Calculated properties

According to r²SCAN+rVV10, tetragonal Mg₂CdO₃(110) (I4/mmm) has a surface energy γ of 0.86 J m⁻².

According to r2SCAN, tetragonal Ba₄SnSb(112) (I4₁/amd) has a surface energy γ of 0.35 J m⁻².

According to r2SCAN, tetragonal BaCuTe₂(113) (P4/nmm) has a surface energy γ of 0.33 J m⁻².

According to r2SCAN, orthorhombic Sr₅Nb₂O₁₀(100) (Cmc2₁) has a surface energy γ of 0.77 J m⁻².